Computed values

crystal & space group & case & theory & surface energy γ [J/m2] \\
\hline
SrSn$_{3}$Te$_{4}$(01$\bar{1}$5) surface & #166 & - & r2SCAN+rVV10 & 0.37 \\
InSn2I5 & I4/mcm & (310) surface & r2SCAN+rVV10 & 0.24 \\
iron(III) tellurate (Fe$_{2}$TeO$_{6}$) & #136 & (211) slab & r2SCAN meta-GGA & 1.16 \\
GeMoO$_{4}$(301) surface & #109 & - & r2SCAN meta-GGA & 1.09 \\